PdLiSb (P63/mmc), (0001) face
functional: r2SCAN meta-GGA
work function: 3.55 eV

BaSi4O9 (P321), interstitial Na
functional: the study of a defect (r²SCAN, against HSE06's band edges, with one trapped carrier's self-interaction removed)
defect's formation energy in mid-gap, under the growth that favours it: 0.25 eV
interstitial's formation energy in mid-gap, from its element: -0.70 eV

K3MnO4 (I-42m)
functional: r2SCAN meta-GGA
density: 2.69 g/cm³
energy above competing phases: 68 meV/atom
cohesive energy: 3.98 eV/atom
experiment: K3MnO4 (phase not stated): density = 2.78 g/cm³

AlMg30CuO32 (P4/mmm)
functional: HSE06 hybrid DFT
energy of formation: -2.74 eV/atom

Ni4CoLa (Cmmm), elements: metals
functional: r2SCAN meta-GGA
energy of the cheapest swap of two unlike atoms: 0.10 eV

La2Pb3 (P-1)
functional: r2SCAN meta-GGA
energy of formation: -0.72 eV/atom

MoTiN2 (P-6m2)
functional: r2SCAN meta-GGA
density: 7.35 g/cm³
energy above competing phases: 164 meV/atom
cohesive energy: 6.05 eV/atom
states at Fermi level: 0.44 per eV per atom

Sr5Rh14B10 (Fmmm), (010) surface
functional: the study of adsorption in HSE06 (starting from r²SCAN's structures)
adsorption energy of CO by HSE06: -2.822 eV

MoMg15Si16O48 (Cm)
functional: r2SCAN meta-GGA
density: 4.23 g/cm³
energy above competing phases: 290 meV/atom
cohesive energy: 5.77 eV/atom

La6Ni6Zn6H (P-6), no spin
functional: r2SCAN meta-GGA
volume: 18.9 Å³/atom

Co2Ta3Hf (Fmm2)
functional: r2SCAN meta-GGA
bulk modulus: 210 GPa

NbTe2 (R3m)
functional: r²SCAN+rVV10
remark: the magnetic order is undecided
largest atomic moment: 0.61 μB
magnetisation: 0.12 T
size of the spin polarisation at Fermi level: 52 %
lead of parallel spins over the best other order: 1 meV per magnetic atom

Zn2Pd3Mg3 (Immm), (010) face
functional: r2SCAN meta-GGA
surface energy: 1.23 J/m2

Ta6V7 (R-3m)
functional: r2SCAN meta-GGA
energy of formation: -0.09 eV/atom

Ir3Hf2Si4 (Cmce)
functional: r2SCAN meta-GGA
energy of formation: -0.91 eV/atom

Zr8GaGe7O32 (I-4)
functional: HSE06 hybrid DFT
energy of formation: -2.61 eV/atom

LaSe2 (P21/c), (112) face
functional: r²SCAN+rVV10
surface energy: 0.75 J/m2

Nb2Te (P4/nmm)
functional: r²SCAN+D4
volume: 21.8 Å³/atom

ZnHg2Se3 (Cc), C(i)
functional: r²SCAN+rVV10
binding energy of one added C atom: -4.62 eV
volume that one added C atom takes up: 8.3 Å³
change of the cell's net moment with one C atom added: 0.00 μB

CuPdH (P4/nmm)
functional: r2SCAN meta-GGA
net moment: 0.00 μB/atom

A-site-ordered perovskite Ru4Cu3NaO12, (310) face
functional: r2SCAN meta-GGA
surface energy: 1.57 J/m2

Nd2TeS2 (P-3m1), (01-12) face
functional: r2SCAN meta-GGA
surface energy: 0.55 J/m2

CuLa2O4 (Cmce)
functional: r²SCAN+rVV10
computed band gap: 0.89 eV

Be2RhMn (Fm-3m)
functional: r2SCAN meta-GGA
spin polarisation of the current, negative for the minority spin: -5 %
lowest plasma frequency of any direction: 6.06 eV
highest plasma frequency of any direction: 6.06 eV
resistivity times mean free path: 11.0 10⁻¹⁶ Ω m²
resistivity times mean free path, along the best axis: 11.0 10⁻¹⁶ Ω m²
resistivity times mean free path, along the worst axis: 11.0 10⁻¹⁶ Ω m²

AlAg17Pt9 (R3m)
functional: r2SCAN meta-GGA
bulk modulus: 148 GPa

ZnIr4Sc3 (P4/mmm)
functional: DFT-LDA
density: 13.35 g/cm³
energy above competing phases: 0 meV/atom
states at Fermi level: 0.26 per eV per atom

GaSb (P4/nmm)
functional: r²SCAN+rVV10
exfoliation energy: 24.5 meV/Å²
exfoliation energy without the dispersion term: 8.5 meV/Å²

Mg15SnB144N16 (R3m), gap: HSE06, wavelength: 589, thickness: 500
functional: r²SCAN with independent particles and HSE06's gap, where absorption reaches 1 per μm
remark: by direct transitions alone, 0.42 eV above the indirect gap
photon energy at which absorption reaches 1 per μm: 2.10 eV

La2PdCu5 (Cmcm), (150) surface
functional: r2SCAN meta-GGA
work function: 3.27 eV

Al5CuS8 (F-43m), (210) face
functional: r2SCAN meta-GGA
surface energy: 0.65 J/m2

MoB3 (R-3m)
functional: DFT (PBEsol)
energy of formation: -0.35 eV/atom

Ru2MgO6 (P42/mnm), Ar(i)
functional: r2SCAN meta-GGA
binding energy of one added Ar atom: -6.18 eV
volume that one added Ar atom takes up: 15.8 Å³
change of the cell's net moment with one Ar atom added: 0.00 μB